Calculated properties

formula & symmetry & system & theory & remark & result \\
\hline
amorphous indium-gallium oxide (1:5 In:Ga) & - & O atom (bonded to 3 Ga; 2.86 Å from the defect) at interstitial H (charge -1; as a hydroxyl; nearest metals Ga at 2.4 Å, Ga at 2.6 Å, Ga at 2.7 Å, Ga at 2.7 Å and Ga at 2.8 Å) & LAK on r2SCAN geometries & such values missed their lab check; a learned potential made the glass; metals trap two of the electrons, and in HSE06 such forms are almost never as stable as charge +1 & nuclear quadrupole coupling constant C_Q of ¹⁷O 5.96 MHz \\
amorphous In-Ga oxide (In:Ga = 2:1) & - & 18 non-hydroxyl O atoms (those within 4 Å of the defect) at an O vacancy holding two H (charge +2; as one H on metal and a hydroxyl; the missing O was bonded to 2 In and 1 Ga; nearest metals Ga at 1.9 Å, In at 2.2 Å, In at 2.2 Å, In at 3.4 Å and In at 3.7 Å) & r²SCAN & not checked against measurements; a learned potential made the glass; without the cell's charged background, about 0.2 eV higher per unit of positive charge & average initial-state O 1s core-level binding energy shift relative to the same atoms in the defect-free structure 0.15 eV \\
amorphous Al2O3 with a surface OH density of 7.2 nm⁻² & - & band of the bend of OH bonded to two Al (the 3rd highest in wavenumber of 3 such; one mode per cell) at the reacting site before the step O-H* + HfCl4 → O-HfCl3* + HCl, 1.1 nm² cell & GGA-PBEsol & not checked against measurements; one small patch, and a learned potential made the glass; other bonds also changed, which the equation doesn't show; less sure, as it couples to atoms that were held; rough, from few k-points & per-cell infrared absorption intensity summed over x and y in the surface plane 510 km/mol \\
amorphous In-Ga-Zn oxide (In:Ga:Zn = 2:3:1) & - & O atom (bonded to 2 In, 1 Ga and 1 Zn; 3.07 Å from the defect) at interstitial H (charge -1; as H on metal; nearest metals In at 1.8 Å, Zn at 1.9 Å, Ga at 2.3 Å, In at 2.6 Å and In at 3.5 Å) & LAK on r2SCAN geometries & such values missed their lab check; a learned potential made the glass; usually not the lowest form at this charge; includes a lasting rearrangement of the glass & nuclear quadrupole coupling constant C_Q of ¹⁷O 2.76 MHz \\
bare TiN(100) surface & - & one impact of a neutral 15 eV Ar atom, incident along the normal, aimed at a point 0.1 Å from the highest atom, which is N, on a line that passes 0.10 Å from N at the top and 0.10 Å from Ti 2.2 Å below the top, slab at 0 K, depths below the host's highest atom, negative above it & r2SCAN molecular dynamics & one trajectory, not a mean & E_kin of the slab at 204 fs 3.28 eV \\
amorphous GeSe network & - & reaction Ge-Se + NH3 → Ge-NH2 + H-Se of one molecule with one Ge-Se bond, at one 2.51 Å bond picked for a low product, with the attacked Ge bonded to 3 Se, and the leaving Se to 2 Ge at an angle of 101° to the bond & r2SCAN on r2SCAN+rVV10 geometries & the same calculation in r2SCAN+rVV10 missed its lab check on reaction energies; a learned potential made the glass; other bonds change too; the attacked bond doesn't fully break & ΔEr with respect to the isolated gas molecule and the empty glass host (exothermic if < 0) 0.83 eV \\
a-InGaZnO (In:Ga:Zn = 1:4:1) & - & In atom (with a share of the trapped electrons; neighbours O at 2.13, 2.19 and 2.21 Å; nearest metal Ga at 2.80 Å; 4.32 Å from the defect) at interstitial H (charge -1; as a hydroxyl; nearest metals Ga at 2.3 Å, Zn at 2.6 Å, Ga at 2.6 Å, In at 2.8 Å and Zn at 2.9 Å) & HSE06 on r2SCAN geometries & such values missed their lab check, which had only other elements; a learned potential made the glass; metals trap two of the electrons, and in HSE06 such forms are almost never as stable as charge +1; includes a lasting rearrangement of the glass & C_Q(¹¹⁵In) -362 MHz; quadrupolar asymmetry 0.45 \\
AlN & - & complex formed by yttrium on the aluminum site and yttrium on the aluminum site, charge -1, spin 1/2, about Cs symmetry, nucleus: Al with 4 N at 1.85 to 1.90 Å, 3.18 Å from the atom with the most spin, mean of 2 alike & PBEsol on HSE06 geometries & rough, as it's sensitive to the k-mesh; the isotropic part lacks core polarization & isotropic hyperfine parameter a for ²⁷Al 28.1 MHz; axial part b of the aluminum-27 hyperfine interaction (A∥ = A_iso + 2b) 0.47 MHz \\
the reaction CH3CH(CH3)OH* → CH3C(CH3)OH* + H* on Ru(0001) precovered with 2.9 PF3 per nm² & - & 1.02 nm² cell & rev-vdW-DF2 & this method missed its lab check on clean surfaces' barriers & activation energy from the adsorbed reactant 0.82 eV; transition-state energy relative to that on the clean surface, both referenced to the gas phase -0.16 eV \\
AlCo & Pm-3m & in compression along [111], other stresses relaxed & r²SCAN & past the first instability in r2SCAN & transverse strain perpendicular to the loading direction and to [1-10] at 30% compressive strain 7.2 % \\
amorphous SiO2 with 4.1 F per nm² & - & etch step (*O)SiF3 + CHF3(g) → *OCHF2 + SiF4(g) (CHF3 breaking the last Si-O back bond; once the site has reacted with 2 HF), at the Si that starts bonded to F at 1.56, F at 1.57, F at 1.57 and O at 1.60 Å, whose 1.60 Å bond breaks, 1.45 nm² cell & HSE06-D3(BJ)//r2SCAN+rVV10 with a ωB97M-V cluster correction & r2SCAN+rVV10 missed its lab check on barriers; a lower path may exist; one patch of a glass that a learned potential made; one site of one small amorphous model; the surface is metastable, as it has a lower form & E_act (adsorbed reactants → TS) 3.20 eV; ETS (relative to separated reactants) 2.95 eV; ΔE‡_rev (adsorbed products → TS) 3.10 eV; overall Ea (max. rise from any state to a later one, incl. desorption) 3.20 eV \\
reaction Si2H6* + Cl* → SiH3SiH2* + HCl* on Ni-terminated δ-Ni2Si(100) (axes b < a < c) precovered with 5.7 Cl per nm² & - & 1.05 nm² cell & rev-vdW-DF2 & this method missed its lab check on clean surfaces' barriers; an adsorbed state may be short-lived; the layer rearranges into a higher form than its reference, and a lower one may exist; an adsorbate has partly split & reverse activation energy relative to the separately adsorbed products 1.55 eV \\